First-principles data

PET-MAD-S 1.6 (machine-learned potential) gives Ti8CN in Fm-3m, No. 225 a B0 of 158 GPa. GGA-PBEsol predicts that intermetallic Ag2CuAl6 in P-3m1, No. 164 has a B0 of 97 GPa.